DFT results

tetragonal VPt (P4/mmm) | r2SCAN | ΔEf: -0.62 eV/atom